Computed values

Mg₂Ag₃In (#164); PET-OMAD-S (machine-learned potential); shear modulus (Hill average): 22.46 GPa; Young's modulus (Hill average): 61.10 GPa; elastic constant C11: 126.0 GPa; elastic constant C12: 53.19 GPa; elastic constant C13: 39.93 GPa; elastic constant C33: 137.8 GPa
Pt6Al7InSi (P1); MACE-MPA-0 (machine-learned potential); shear modulus (Hill average): 56.97 GPa; Young's modulus (Hill average): 151.8 GPa; highest zone-centre vibration of the computed cell: 340.0 cm⁻¹; energy of mixing from Pt6In8Si and Pt6Al8Si in the R-3 structure: 22.04 meV/atom; Poisson's ratio (Hill average): 0.332; longitudinal speed of sound in a polycrystal: 4.742 km/s
Pd4As (P-421c); PET-OMat-S (machine-learned potential); shear modulus (Hill average): 34.92 GPa; Young's modulus (Hill average): 96.93 GPa; elastic constant C11: 198.6 GPa; elastic constant C12: 115.2 GPa; elastic constant C13: 122.2 GPa; elastic constant C33: 180.6 GPa
Zr₃Pt₃Al₂Ga (#38); PET-OMAD-S (machine-learned potential); shear modulus (Hill average): 50.31 GPa; Young's modulus (Hill average): 136.0 GPa; highest zone-centre vibration of the computed cell: 315.3 cm⁻¹; Poisson's ratio (Hill average): 0.351; longitudinal speed of sound in a polycrystal: 4.588 km/s; transverse speed of sound in a polycrystal: 2.196 km/s
TaCo₂Al₅ (#139); PET-OMat-S (machine-learned potential); shear modulus (Hill average): 93.36 GPa; Young's modulus (Hill average): 229.4 GPa; elastic constant C11: 259.1 GPa; elastic constant C12: 81.44 GPa; elastic constant C13: 91.82 GPa; elastic constant C33: 220.2 GPa
CsCuBi2S4 (Cmcm); DFT (PBEsol); shear modulus (Hill average): 21.08 GPa; Young's modulus (Hill average): 55.15 GPa; Poisson's ratio (Hill average): 0.308
ZnGa2SeTe3 (P1); DFT (r2SCAN); shear modulus (Hill average): 23.32 GPa; Young's modulus (Hill average): 57.86 GPa; highest zone-centre vibration of the computed cell: 231.3 cm⁻¹; Poisson's ratio (Hill average): 0.241; longitudinal speed of sound in a polycrystal: 3.535 km/s; transverse speed of sound in a polycrystal: 2.066 km/s
YZn₂Ga₂ (#139); HSEsol; shear modulus (Hill average): 47.61 GPa; Young's modulus (Hill average): 121.0 GPa; elastic constant C11: 136.6 GPa; elastic constant C12: 54.03 GPa; elastic constant C13: 66.53 GPa; elastic constant C33: 146.1 GPa
Ba₃Sr₃Sn₂PbGe₃ (#5); PET-OMAD-S (machine-learned potential); shear modulus (Hill average): 16.64 GPa; Young's modulus (Hill average): 42.11 GPa; highest zone-centre vibration of the computed cell: 167.3 cm⁻¹; energy of mixing from BaSrSnGe and BaSrPbGe in the Amm2 structure: 0.064 meV/atom; Poisson's ratio (Hill average): 0.266; longitudinal speed of sound in a polycrystal: 3.068 km/s
CdHg₆SeTeS₅ (#8); DFT (PBEsol); shear modulus (Hill average): 15.11 GPa; Young's modulus (Hill average): 41.52 GPa; highest zone-centre vibration of the computed cell: 274.2 cm⁻¹; energy of mixing from CdHg6SeTe6 and CdHg6SeS6 in the Imm2 structure: 6.817 meV/atom; Poisson's ratio (Hill average): 0.374; longitudinal speed of sound in a polycrystal: 3.182 km/s
Rb₂Na₂Pb₄SbAs₃ (#8); PET-MAD-S 1.6 (machine-learned potential); shear modulus (Hill average): 12.81 GPa; Young's modulus (Hill average): 32.34 GPa; highest zone-centre vibration of the computed cell: 175.2 cm⁻¹; energy of mixing from RbNaPb2As2 and RbNaPb2Sb2 in the P3m1 structure: 5.842 meV/atom; Poisson's ratio (Hill average): 0.263; longitudinal speed of sound in a polycrystal: 2.610 km/s
Na2SnCl4 (Cmmm); DFT-LDA; shear modulus (Hill average): 11.54 GPa; Young's modulus (Hill average): 29.68 GPa; Poisson's ratio (Hill average): 0.286; longitudinal speed of sound in a polycrystal: 3.549 km/s; transverse speed of sound in a polycrystal: 1.943 km/s; elastic Debye temperature: 224.3 K
Pb₅SnS₄Se₂ (#164); DFT (PBEsol); shear modulus (Hill average): 31.42 GPa; Young's modulus (Hill average): 79.75 GPa; elastic constant C11: 97.38 GPa; elastic constant C12: 29.39 GPa; elastic constant C13: 45.82 GPa; elastic constant C33: 81.63 GPa
AgInSeTe (Cc); PET-MAD-S 1.6 (machine-learned potential); shear modulus (Hill average): 12.11 GPa; Young's modulus (Hill average): 33.20 GPa; Poisson's ratio (Hill average): 0.371; longitudinal speed of sound in a polycrystal: 3.199 km/s; transverse speed of sound in a polycrystal: 1.448 km/s; elastic Debye temperature: 155.0 K
RhAsP (#4); PET-OMat-S+D3(BJ) (machine-learned potential); shear modulus (Hill average): 84.73 GPa; Young's modulus (Hill average): 216.2 GPa; Poisson's ratio (Hill average): 0.276; longitudinal speed of sound in a polycrystal: 6.154 km/s; transverse speed of sound in a polycrystal: 3.423 km/s; elastic Debye temperature: 450.6 K
BaCaPb (#129); SevenNet-0 (machine-learned potential) (remark: doubtful: it relaxed to a cell whose proportions differ from the given one's by over 8%); shear modulus (Hill average): 9.34 GPa; Young's modulus (Hill average): 24.95 GPa; elastic constant C11: 32.44 GPa; elastic constant C12: 21.65 GPa; elastic constant C13: 19.96 GPa; elastic constant C33: 41.81 GPa